First-principles data

Within ωB97M-V/SMD//B3LYP-D4 with no outer waters, aqueous [CrO3(H3PO4)] (tetrahedral, singlet, ligand bound by 1 phosphoryl O, protonated at phosphoryl O ×3; ligand, in any protonation state: phosphate) is found to have a highest occupied orbital eigenvalue εH of -10.903 eV, an E(LUMO) (may correspond to a diffuse state) of -0.816 eV, a continuum solvation energy of -132.5 kJ/mol and a dipole moment μ of 13.72 D.
[Ru(C2H4NO2)2(H2O)2] in aqueous solution (octahedral, singlet, ligand bound by 2 amine N and 2 carboxyl O; ligand, in any protonation state: glycinate) was studied in ωB97M-V/SMD//B3LYP-D4 with no outer waters, where its highest occupied orbital eigenvalue εH equals -7.423 eV, its E(LUMO) (may correspond to a diffuse state) equals 0.643 eV, its continuum solvation energy equals -261.1 kJ/mol and its dipole moment μ equals 21.65 D.
Within ωB97M-V/SMD//B3LYP-D4 with no outer waters, [NbO(H2PO4)2(OH)(H2O)2] in aqueous solution (distorted octahedral, singlet, ligand bound by 2 phosphoryl O, protonated at phosphoryl O ×4; ligand, in any protonation state: phosphate) is found to have a highest occupied orbital eigenvalue εH of -10.966 eV, an E(LUMO) (may correspond to a diffuse state) of 0.166 eV, a continuum solvation energy of -209.0 kJ/mol and a dipole moment μ of 17.76 D.
aqueous [Ga(C6H15NO3)(H2O)5]³⁺ (octahedral, singlet, ligand bound by 1 alcohol O, protonated at alcohol O ×2 and amine N; ligand, in any protonation state: triethanolamine) was studied in ωB97M-V/SMD//B3LYP-D4 with no outer waters, where its highest occupied orbital eigenvalue εH equals -10.301 eV, its E(LUMO) (may correspond to a diffuse state) equals 0.302 eV, its continuum solvation energy equals -1638.8 kJ/mol and its dipole moment relative to the centre of mass equals 5.53 D.
Within ωB97M-V/SMD//B3LYP-D4 with no outer waters, [Ce(C6H5O7)(H2O)5]+ in water (dodecahedral, singlet, ligand bound by 1 alcohol O and 2 carboxyl O, protonated at carboxyl O; ligand, in any protonation state: citrate) is found to have a highest occupied orbital eigenvalue εH of -10.113 eV, an E(LUMO) (may correspond to a diffuse state) of -1.889 eV, a continuum solvation energy of -632.6 kJ/mol and a dipole moment relative to the centre of mass of 38.61 D.